HSE06 gives a neutral boron monovacancy (next to 3 N) in B5N4P [Imm2] (70-atom host supercell, chemical potentials taken from the elemental phases) (remark: doubtful: it includes the strain energy of another functional's geometry) a defect formation energy of 4.2 eV.
HISS+SOC gives a 2D sheet of SnZrBr6 [C2/m] (2-layer slab) (remark: doubtful) an electron effective mass m* of 0.60 m_e.
PET-OMAD-S (machine-learned potential) gives W3Ta2MoAl2 [Pm] a mean atomic volume of 16 A^3/atom.
LDA predicts that a neutral germanium monovacancy (12-fold site) in Sc10Ge4N3 [I4/mmm] (34-atom host supercell, chemical potentials taken from the elemental phases) (remark: doubtful: it includes the strain energy of another functional's geometry) has a defect formation energy of 4.0 eV.
HSE06 gives a (11-20) slab of Sn3Ge4C [P3m1] (4.0 Å thick) (remark: doubtful: it includes the strain energy of another functional's geometry) a surface energy γ of 0.6 J/m2.
r2SCAN-L gives a neutral strontium monovacancy in SrCoSi [P4/nmm] (24-atom host supercell, chemical potentials taken from the elemental phases) (remark: doubtful: it includes the strain energy of another functional's geometry) a defect formation energy of 2.3 eV.
PBEsol gives RuRhCoNi2 [Cm] a mean atomic volume of 12 A^3/atom.
HSE06 predicts that the (100) surface of Pd8AgTe2 [C2/m] (13.8 Å film) has a workfunction of 4.8 eV.
r2SCAN gives NiCO5 [P1] a largest single-site spin moment (m_max) of 1.511 μ_B.
r2SCAN predicts that a (11-20) slab of SrIrCuZn [R3m] (8.6 Å thick) has a surface energy γ of 1.1 J/m2.
r2SCAN gives Na4C4PN3 [Fmm2] an average nearest-neighbor distance for phosphorus atoms of 1.567 angstrom.
r2SCAN predicts that Zr4Mo4CN7 [Pm] has a lattice constant a of 5.235 angstrom, a b-axis length of 3.028 angstrom and a c-axis lattice parameter of 11.43 angstrom.